r2SCAN gives O8 Rb1 Ta1 V2 in #62 a nearest neighbours (V–O) of 1.60 Å, a nearest neighbours (Ta–O) of 1.96 Å and a nearest neighbours (Rb–O) of 2.90 Å.
r2SCAN predicts that Ru3 Ti4 Zn1 in #47 has a mean Bader charge (Ti) of 1.39 e, a mean Bader charge (Ru) of -1.58 e and a mean Bader charge (Zn) of -0.82 e.